## Ta at the (11-22)[1-100] symmetric tilt boundary in hexagonal close-packed Ru, 1.06 solute atoms per nm²
r2SCAN meta-GGA results
remark: this method missed its lab check
minimum segregation energy over all sites, relative to the most stable bulk Ru site (negative if bound): -0.34 eV